DFT results

NaLiPNbS₆ [R3, rhombohedral] / DFT (PBE) (remark: doubtful: the cell and its end members may not have kept one structure) / energy of mixing ΔE_mix (reference states: Li₂PNbS₆ and Na₂PNbS₆, both in space group R3) -6.523 meV/atom